r2SCAN run on trigonal GaNi2MgGe (0001) (space group P3m1), spin polarization neglected finished: surface energy per unit area = 1.43 J m-2
r2SCAN run on Sm2Hf2O7 (space group Fd-3m), (110) surface finished: surface energy per unit area = 1.50 J m-2
r2SCAN run on cubic Pd4SrRb (311) (space group F-43m) finished: surface energy per unit area = 0.89 J m-2
r2SCAN+rVV10 run on monoclinic Rb2Si5O11 (001) (space group C2) finished: surface energy per unit area = 0.42 J m-2
r2SCAN+rVV10 run on trigonal AlCaSiH (11-20) (space group P3m1) finished: surface energy per unit area = 1.14 J m-2
PBE run on Rb4LiSiO4 (space group I-4), (100) surface finished: surface energy per unit area = 0.05 J m-2
r2SCAN+rVV10 run on alpha-hafnium nitride bromide (001) finished: surface energy per unit area = 0.12 J m-2
PBE run on orthorhombic NbSiAs (010) (space group Cmcm) finished: surface energy per unit area = 0.14 J m-2
r2SCAN run on orthorhombic CoDySi (201) (space group Pnma) finished: surface energy per unit area = 1.60 J m-2
r2SCAN run on B2 ruthenium monoaluminide (110) finished: surface energy per unit area = 2.44 J m-2
PBE run on orthorhombic hafnium silicon telluride (010) (space group Cmcm) finished: surface energy per unit area = 0.01 J m-2
r2SCAN run on orthorhombic Ru2CaB2 (101) (space group Fddd) finished: surface energy per unit area = 1.54 J m-2
r2SCAN run on tetragonal CuTi5Sb2 (001) (space group I4/mcm) finished: surface energy per unit area = 1.61 J m-2
r2SCAN run on trigonal Pb3Au11PtNa3 (0001) (space group P3m1) finished: surface energy per unit area = 0.57 J m-2
r2SCAN run on monoclinic Cd2Pd11Ba4 (001) (space group C2/m) finished: surface energy per unit area = 0.27 J m-2
PBE run on Zr2Fe (space group I4/mcm), (110) surface, another cut, no spin finished: surface energy per unit area = 1.77 J m-2